When the gas-phase conversion of Rh(OH)Cl2 to Rh(OH)2Cl via protonolysis by H2O with release of HCl is calculated with collision-limit rate theory on CCSD(T)//ωB97X-D3(BJ) (remark: the same calculation in ωB97M-V missed its lab check on rates; no saddle was found, and the real rate may be far lower; a ground state's spin is unsure), the log10 of an upper bound on the rate constant in cm³ molecule⁻¹ s⁻¹ (100 °C, high-pressure limit) is -16.1, the log10 of an upper bound on the rate constant in cm³ molecule⁻¹ s⁻¹ (200 °C, high-pressure limit) is -14.7, the log10 of an upper bound on the rate constant in cm³ molecule⁻¹ s⁻¹ (300 °C, high-pressure limit) is -13.8 and the log10 of an upper bound on the rate constant in cm³ molecule⁻¹ s⁻¹ (400 °C, high-pressure limit) is -13.1. We ran r2SCAN on r2SCAN+rVV10 geometries on a surface Mo atom (bonded to 10 Mo, and to 3 C of the adsorbate; 0.1 Å above the adsorbate-free surface's top heavy atom) beside the adsorbed product of the step CoCp2 → Co(C5H5)* + C5H5* on clean Mo(110) (adsorption density 0.89 nm⁻²) (remark: the product may have lower forms) and found that its Bader charge of Mo (ground state) is 0.28 e and its Bader charge of Mo (with the core hole, counting its charge) is -0.17 e. We ran r2SCAN+rVV10 on Pca2₁ Hf0.25Zr0.75O2 with 3.12% Ca on cation sites, compensated by vacancies on 1.56% of O sites (fully relaxed, one Zr24Hf7CaO63 SQS, uniform shift-across (SA) switching path through Pbcm, O passing through the cation planes) and found that its mean travel of the anions relative to the cations is 0.702 Å and its effective charge of an anion over its travel is -2.01 e. We ran HSE06 ΔSCF on r2SCAN+rVV10 geometries on a surface Si atom (bonded to Si and 2 Ge, and to F of the adsorbate; 3.3 Å below the adsorbate-free surface's top heavy atom) beside reacted NF3 (split into FN (on Ge and Si), F (on Si) and F (on Ge)) on Si0.5Ge0.5(100)-(2×1) slab whose dimer atoms each carry one Cl (adsorption density 0.82 nm⁻²) (remark: one random arrangement of the alloy; other products may be lower) and found that its core-level Si 2p3/2 binding energy (from the vacuum level of the adsorbate-free surface, calibrated to one measured line) is 106.42 eV and its core-level Si 2p3/2 binding-energy shift (relative to the substrate's own line) is 0.98 eV. When NO adsorbed on Rh(111) precovered with 1.3 hfac per nm² (1.57 nm² cell, hfac: hexafluoroacetylacetonate) is calculated with rev-vdW-DF2, the net Bader charge on the adsorbate is -0.45 e, the work function change on adsorption is 0.06 eV and the highest harmonic wavenumber of the adsorbate is 1498 cm-1. When ZnTe (F-43m) with Na replacing 1.56% of the Zn atoms (2.8×10²⁰ cm⁻³) (periodically repeated neutral impurity, at the pure host's r2SCAN+rVV10 lattice constants, SOC not included) is calculated with r2SCAN (remark: not checked against measurements), the Fermi level below the valence band edge is 0.093 eV and the Fermi level below the conduction band edge is 1.938 eV. We ran r2SCAN on a Zn atom (bonded to 4 O; 3.00 Å from the defect) at an O vacancy with one H 2.3 Å away (charge -1; as H on metal; the missing O was bonded to 3 In and 1 Ga; the metals nearest to the vacant site are Ga at 1.8 Å, In at 2.1 Å, In at 2.3 Å, In at 2.7 Å and Zn at 3.0 Å) in In-Ga-Zn oxide (amorphous, 3:1:2 metal atomic ratio) (remark: not checked against measurements; a learned potential made the glass; the structure isn't a minimum in HSE06; it may ionize in a larger cell; metals trap two of the electrons, and in HSE06 such forms are almost never as stable as charge +1; without the cell's charged background, about 0.2 eV higher per unit of positive charge; with the core hole its sign may differ) and found that its initial-state Zn 1s binding-energy shift (relative to its element's mean in the defect-free film) is 0.16 eV and its initial-state Zn 1s binding-energy shift (relative to the same atom without the defect) is 0.01 eV. When the reaction Al(C2H5)3* → Al(C2H5)2* + C2H5* on Al/Co-terminated CoAl(110) precovered with 4.4 Cl per nm² (0.91 nm² cell) is calculated with optB88-vdW//rev-vdW-DF2 (remark: the same calculation in rev-vdW-DF2 missed its lab check on clean surfaces' barriers; the layer rearranges into a higher form than its reference, and a lower one may exist; an adsorbed state may be short-lived; it may split as it lands; the saddle has no imaginary mode on a rigid slab), the activation barrier from the adsorbed reactant is 0.23 eV. When P on Si's site with added H near the interface of SiO2 on Si0.75Ge0.25(001) strained to Si (depth in Si0.75Ge0.25 = 3.5 Å, relative to interface 1) is calculated with r2SCAN (remark: one site in one model; the passivant doesn't stay bonded at the defect; not checked against measurements), the passivation reaction energy (negative if exothermic) exchanging atoms with H2 molecules (Fermi level at mid-gap of Si0.75Ge0.25) is 0.84 eV. We ran r2SCAN+rVV10 on the reaction SiH(NMe2)3 → SiH(NMe2)2* + NMe2* (dissociative adsorption) on bare wz-ZnO(10-10) surface (1.34 nm² supercell) (remark: crowded by its periodic images; the saddle may be that of another motion) and found that its Bader charge of the reacting Zn atom at the transition state is 1.24 e, its Bader charge of the reacting O atom at the transition state is -1.53 e, its Bader charge of the reacting Si atom at the transition state is 3.11 e and its Bader charge of the reacting N atom at the transition state is -1.13 e. When a lone In atom on unsupported monolayer 1H-MoS2 with one S vacancy on the upper face, under 4% in-plane biaxial tension is calculated with r2SCAN+rVV10 (remark: this method missed its lab check), the energy relative to an adatom on the pristine sheet (at its deepest site) is -0.93 eV and the energy relative to an adatom on the pristine sheet (at the transition state for passing through) is 3.63 eV. When diffusion of the pair of substitutional Mg and a vacancy on Si sites along the (114)[1-10] symmetric tilt grain boundary in C11b MoSi2 is calculated with PBEsol (remark: not checked against measurements), the migration barrier (along [1-10]) is 2.60 eV, the migration barrier (along [22-1]) is 4.85 eV and the migration barrier in the easiest direction minus the bulk's is 1.76 eV. We ran r2SCAN+rVV10 on wurtzite-type Al0.75Sc0.25N containing Si at 6.25% of cation sites and charge-balancing cation vacancies at 2.08% of cation sites ((0001) epitaxial film, +2% biaxial strain, alloy modeled by one Al32Sc12Si3N48 SQS, polarization reversal of 48 formula units along the lowest path found without constraints) and found that its volume per cation site (at the transition state) is 22.62 Å³, its c/a ratio (at the transition state) is 1.485 and its computed band gap (at the transition state) is 3.1 eV. When Ir(211) (stepped surface) with Nb on one top-plane Ir site is calculated with BEEF-vdW on rescaled rev-vdW-DF2 geometries (remark: the same calculation in rev-vdW-DF2 missed its lab check on pure metals), the substitution energy (Nb taken from solid Nb, Ir returned to solid Ir) is -1.58 eV and the segregation energy (from the like site 4.6 Å deep, negative if this site is favored) is 0.23 eV. When a complex of Zr incorporated on the Hf sublattice and Y incorporated on the Hf sublattice in ferroelectric orthorhombic HfO2 (charge +1, spin 1, about C1 symmetry, nucleus: Hf with 7 O at 2.05 to 2.21 Å, 4.2 Å from the atom with the most spin) is calculated with r2SCAN on HSE06 geometries (remark: the electron may be partly the host's own; the isotropic part lacks core polarization), the isotropic ¹⁷⁷Hf hyperfine coupling a is -10.4 MHz and the axial ¹⁷⁷Hf hyperfine coupling b (A∥ = a + 2b) is 0.30 MHz. We ran DD-PBE0 on HSE06 geometries on a complex of F incorporated on the O sublattice and B incorporated on the Si sublattice in HfSiO4 in I4_1/amd, #141 (charge +1, spin 1/2, about Cs symmetry, nucleus: O with 1 B at 1.43 Å and 2 Hf at 2.38 to 2.50 Å, with the most spin) and found that its isotropic ¹⁷O hyperfine coupling a is -56.8 MHz, its axial ¹⁷O hyperfine coupling b (A∥ = a + 2b) is -126 MHz, its quadrupole coupling eQVzz/h of ¹⁷O is -12.2 MHz and its net spin on the atom (in its Voronoi cell) is 0.817 electrons.